DFT results

Within HSE06+D3(BJ), IrTeI (P3m1) (remark: doubtful: it relaxed to a cell whose proportions differ from the given one's by over 8%) is found to have a ΔHf of -0.46 eV atom⁻¹.
Within PBEsol, CaSr5As4 (P-3m1) (remark: without LO-TO splitting) is found to have a highest Γ-point phonon frequency of 165 1/cm.
Within optB88-vdW, Bi2S2BrI (Pmm2) (remark: doubtful: it relaxed to a cell whose proportions differ from the given one's by over 8%) is found to have a conduction-band effective mass of 0.18 m_0.
In2PSb (Cm) was studied in PET-OMAD-S (machine-learned potential), where its G_Hill equals 22.77 GPa, its Hill-averaged Young's modulus equals 59.43 GPa, its Poisson's ratio (Hill) equals 0.305, its HV (empirical estimate) equals 3.438 GPa, its speed of sound (longitudinal, polycrystalline) equals 3.891 km/s and its aggregate shear-wave velocity VS equals 2.060 km/s.
CuGePAs (R3m) was studied in PBEsol, where its ρ0λ averaged over transport directions equals 18.98 10⁻¹⁶ Ω m², its ρλ perpendicular to the c-axis equals 15.81 10⁻¹⁶ Ω m², its bulk resistivity × MFP, c direction equals 31.65 10⁻¹⁶ Ω m², its Poisson's ratio (Hill) equals 0.339, its speed of sound (longitudinal, polycrystalline) equals 4.880 km/s and its aggregate shear-wave velocity VS equals 2.411 km/s.
Within r²SCAN+D3(BJ)-ATM, Zn2Ge3O8 (C2/m) (remark: doubtful) is found to have a directionally averaged hole effective mass (harmonic mean) of 1.598 m_0.
Within LDA, SiGeO4 (P1) (at 2 GPa) is found to have a theoretical E_gap of 4.43 eV.
Within LDA, Sc2PdAu3 (P4mm) is found to have an electronic density of states near the Fermi level (within about 0.2 eV) of 0.468 states/eV per atom.
Within evGW0@r²SCAN, HfZr2TiO8 (Pm) (ε_biax = +3% in the (001) plane) is found to have a theoretical E_gap of 6.13 eV.
Sn3Ge5 (Pmm2) was studied in r2SCAN, where its electronic density of states near the Fermi level (within about 0.2 eV) equals 0.048 states/eV per atom.
BaSrAgBi (F-43m) (under 4 GPa) was studied in r2SCAN, where its lowest optical phonon frequency at Γ (imaginary shown as negative) equals 63.78 1/cm.
TiRhCu2 (P4/nmm) was studied in PBEsol, where its ΔHf equals -0.32 eV atom⁻¹.
CSi2Ge3 (Imm2) was studied in PET-OMAD-S (machine-learned potential), where its ΔHf equals 0.28 eV atom⁻¹.
Sr2BaIn (P4mm) was studied in MS1, where its electronic density of states near the Fermi level (within about 0.2 eV) equals 0.711 states/eV per atom and its mean carrier speed at the Fermi energy equals 3.418 10⁵ m/s.
MnNi3Ga2 (P-3m1) (ε_biax = +1.5% in the (0001) plane) was studied in AM05, where its electronic density of states near the Fermi level (within about 0.2 eV) equals 0.608 states/eV per atom, its spin polarization around the Fermi energy equals -25.43 % and its largest on-site spin moment equals 3.389 μ_B.
tetragonal SrHfO3 (I4/mcm) (ε_biax = +2% in the (001) plane) was studied in PET-OMAD-S+D3(BJ) (machine-learned potential), where its strain energy equals 9.955 meV/atom and its average in-plane stress (tensile positive) equals 5.880 GPa.
Within r²SCAN+rVV10, BN (Fmm2) is found to have a lowest optical phonon frequency at Γ (imaginary shown as negative) of 767.2 1/cm.
half-Heusler HfIrSb (F-43m) was studied in HSE06, where its conduction-band effective mass equals 0.30 m_0.
BiSbSTe2 (Cm) (uniaxially strained by -1% along [010]) was studied in r²SCAN+D3(BJ), where its strain energy equals 0.632 meV/atom and its uniaxial stress σ (positive in tension) equals -0.653 GPa.
Within r²SCAN+D3(BJ)-ATM, Cu2ZnIn2Se3S2 (Cm) is found to have a conduction-band effective mass of 0.08 m_0.
In4SSe (C2/m) was studied in PET-OMAD-S (machine-learned potential), where its cell volume per atom equals 25.6 Å3/atom.
HfZr3Cu2 (P4mm) was studied in HISS, where its cell volume per atom equals 19.4 Å3/atom.
LaGa6Pd (P4/mmm) was studied in HSE06, where its ΔHf equals -0.63 eV atom⁻¹.
Within LDA, Y2Cl2I3Br (P1) (remark: doubtful) is found to have a conduction-band effective mass of 1.13 m_0.
Within r2SCAN, Cs2TiIBr4Cl (I4mm) is found to have a ΔHf of -1.86 eV atom⁻¹.
Within PBEsol, SrCuPb (I4_1md) (in the SrCuGe lattice) is found to have a lowest optical phonon frequency at Γ (imaginary shown as negative) of 51.14 1/cm.
Within MACE-MPA-0 (machine-learned potential), In2Al3P5 (R-3m) is found to have a K0 of 99 GPa.
NiCoGa2 (P4/mmm) was studied in HISS, where its electronic density of states near the Fermi level (within about 0.2 eV) equals 0.180 states/eV per atom and its mean carrier speed at the Fermi energy equals 9.667 10⁵ m/s.
ScZnAlO4 (Imma) was studied in evGW0@r²SCAN, where its theoretical E_gap equals 5.88 eV.
HfNbTi2C4 (P2/m) was studied in PBEsol, where its ΔHf equals -0.87 eV atom⁻¹.
Within HSE06, IrRhZnSi (F-43m) is found to have an electronic density of states near the Fermi level (within about 0.2 eV) of 0.291 states/eV per atom, a mean carrier speed at the Fermi energy of 5.359 10⁵ m/s, a G_Hill of 63.44 GPa, a Hill-averaged Young's modulus of 175.6 GPa, an elastic stiffness c11 of 323.2 GPa and an elastic stiffness c12 of 217.6 GPa.
Within PET-OMat-S (machine-learned potential), InAl2NAs2 (P3m1) ((0001) in-plane biaxial strain of -1.5%, no out-of-plane cell relaxation) is found to have a strain energy of 5.594 meV/atom and an average in-plane stress (tensile positive) of -2.957 GPa.